LAK on r2SCAN geometries gives an O atom (bonded to 2 In and 1 Ga; 3.33 Å from the defect) at an O vacancy holding two H (charge +2; as one H on metal and a hydroxyl; the missing O was bonded to 2 In and 2 Ga; nearest metals Ga at 1.8 Å, In at 2.0 Å, Ga at 2.4 Å, In at 2.6 Å and In at 3.7 Å) in amorphous InGaZnO₄ generated with a cooling rate of 270 K/ps (remark: such values missed their lab check; a learned potential made the glass) a quadrupole coupling C_Q of ¹⁷O of 5.61 MHz. r2SCAN+rVV10 predicts that the monoclinic P21/c polymorph of ZrO₂ doped with aluminum (12.5% of metal sites, each cation plane normal to the polar phase's b axis filled before the adjacent one is started) and compensated by oxygen vacancies (3.12% of oxygen sites) (no external stress, supercell composition Zr₂₈Al₄O₆₂) (remark: the monoclinic phase is strongly distorted) has a mean Born effective charge of Al of 3.26 e, a mean Born effective charge of Zr of 5.17 e and a mean Born effective charge of O of -2.55 e. PBE0-D3(BJ) gives gaseous SnCl4 a Sn-Cl distance (centre to ligand) of 2.289 Å, an intrinsic atomic orbital charge on the central Sn of 1.31 e and a Bader charge on the central Sn of 2.07 e. DD-r2SCAN gives a complex of a substitutional nitrogen impurity and a substitutional nitrogen impurity in diamond (carbon) (energetically preferred configuration in each charge state) a lowest principal value of the elastic dipole (positive if it expands the crystal) (charge 0) of -8.5 eV, a middle principal value of the elastic dipole (positive if it expands the crystal) (charge 0) of -8.5 eV and a highest principal value of the elastic dipole (positive if it expands the crystal) (charge 0) of 28.7 eV. DFT (r2SCAN) gives the substitutional In-Pt pair (both on Cu sites) in Cu (copper) [Fm3̄m] (3.56 Å pair in a 108-site cell, parent sites 3.57 Å apart, 4 host atoms common to both first shells) (remark: this method missed its lab check on indium's pairs in Cu and Ag) a binding energy (positive if they attract) of 0.033 eV. transition-state theory on rev-vdW-DF2//r2SCAN+rVV10 predicts that the reaction O-H* + O-Hf(NEt2)3* → (O)2Hf(NEt2)2* + HNEt2 (later ligand exchange; following O-H* + Hf(NEt2)4 → O-Hf(NEt2)3* + HNEt2; the grafted Hf is bonded to one O of the surface) on amorphous SiO₂ with 4.1 OH/nm² (in-plane supercell area 1.45 nm²) (remark: r2SCAN+rVV10 missed its lab check on barriers; may be largely strain; one patch of a glass that a learned potential made) has a log10 of the rate constant of crossing the barrier in s⁻¹ (100 °C) of 10.4, a log10 of the rate constant of crossing the barrier in s⁻¹ (200 °C) of 10.8, a log10 of the rate constant of crossing the barrier in s⁻¹ (300 °C) of 11.1 and a log10 of the rate constant of crossing the barrier in s⁻¹ (400 °C) of 11.3. HSE06 on r2SCAN geometries predicts that an O atom (bonded to 3 In and 1 Zn at 2.07 to 2.15 Å) in amorphous oxide with a metal composition of In:Ga:Zn = 3:1:1 (undefected host, quenched structure no. 4) (remark: such values missed their lab check; a learned potential made the glass) has a quadrupole coupling C_Q of ¹⁷O of 3.02 MHz. HSE06 ΔSCF on r2SCAN+rVV10 geometries predicts that a Si atom (in Cl3Si; bonded to 3 Cl, and to O of the surface) of reacted SiCl4 (split into Cl3Si (on O) and Cl (with no bond to the surface)) on AlN(101̄0) fully covered with Al-OH and N-H groups (one OH per top Al, one H per top N) (1.08 nm⁻² coverage) (remark: its lab check passed, but had no case like this; the surface is metastable, as it has a lower form; other products may be lower) has a core-level Si 2p3/2 binding energy (from the vacuum level of the adsorbate-free surface, calibrated to one measured line) of 107.86 eV. scalar-relativistic PBE0 gives the isolated neutral Ni–Tc diatomic system (state: lowest found, energy reference: free atoms) (remark: not checked against measurements) an interaction energy (0.7 Å apart) of 545.1 eV, an interaction energy (0.8 Å apart) of 307.5 eV, an interaction energy (0.9 Å apart) of 180.7 eV, an interaction energy (1 Å apart) of 108.3 eV, an interaction energy (1.1 Å apart) of 65.08 eV and an interaction energy (1.2 Å apart) of 38.92 eV. harmonic transition-state theory on RPBE//rev-vdW-DF2 predicts that Mo–ring bond cleavage in Mo(cyclo[CCHCHCHCHCH])(C₆H₆)* on Mo(111) to give adsorbed Mo(C₆H₆) and adsorbed cyclo[CCHCHCHCHCH] has a log10 of the forward rate constant in s⁻¹ (200 °C) of 9.1, a log10 of the forward rate constant in s⁻¹ (300 °C) of 9.7, a log10 of the forward rate constant in s⁻¹ (400 °C) of 10.1 and a log10 of the backward rate constant in s⁻¹ (300 °C, per site at unit coverages) of 4.7. r2SCAN molecular dynamics gives one impact of a neutral 15 eV He atom on clean (100)-oriented tungsten surface (normally incident, aimed 0.46 Å from a top-layer W atom and 1.80 Å from one 1.5 Å deep, substrate temperature 0 K, depths relative to the highest substrate atom, negative above it) (remark: one trajectory, not a mean) a kinetic energy of the slab (at 74.6 fs) of 0.29 eV. r2SCAN+rVV10 predicts that a single Pd adatom on H-terminated Si(111) (one H per surface Si atom) (remark: this method missed its lab check on barriers; it lies within the top layers, so is no ordinary adatom) has a hopping diffusion barrier in the easiest direction of 0.482 eV. HSE06 on r2SCAN geometries predicts that an In atom (neighbours O at 2.06, 2.12, 2.16, 2.19 and 2.20 Å; nearest metal Ga at 2.90 Å; 4.35 Å from the defect) at an O vacancy (charge +1; the missing O was bonded to 2 In and 1 Ga; nearest metals Ga at 1.8 Å, In at 2.2 Å, In at 2.6 Å, In at 3.2 Å and In at 3.4 Å) in amorphous In-Ga-O with In:Ga = 2:1 (remark: a learned potential made the glass; it may ionize in a larger cell; this form is never the stable one in HSE06) has a net s spin on the atom (in its PAW sphere) of 0.005 electrons, a net p spin on the atom (in its PAW sphere) of 0.002 electrons and a net d spin on the atom (in its PAW sphere) of 0.000 electrons. DFT-LDA predicts that rock salt Al0.67Sc0.33N with In on 12.5% of the cation sites (stress-free, one quasi-random Al26Sc16In6N48 cell) (remark: not checked against measurements) has a lattice constant a of 4.259 Å. r2SCAN+rVV10//rev-vdW-DF2 gives the reaction Al(CH3)2BrCl* + TiBr3* → Ti(CH3)Br3* + Al(CH3)BrCl* on Al-terminated γ-TiAl(110) (remark: this method puts whole depositions too far uphill; the energy of spin polarization is rev-vdW-DF2's; the slab's lower magnetic state isn't used) a reaction energy (each species adsorbed separately) of -0.71 eV. rev-vdW-DF2//r2SCAN+rVV10 gives the reaction N-H* + MoF6 → N-MoF5* + HF on amorphous Si₂N₂O surface terminated with 1.7 NH₂, 3.4 OH and 3.4 NH groups per nm² (in-plane cell area 1.18 nm²) (remark: r2SCAN+rVV10 missed its lab check on barriers; its edge-sharing tetrahedra may be unusually reactive; one patch of a glass that a learned potential made; the slab has a lower form) a transition-state energy (relative to the separated reactants) of 0.08 eV.